ScNbSi2 [Pmn21], (010) surface, 6.9 Å film
functional: DFT-LDA
remark: doubtful
work function: 2.55 eV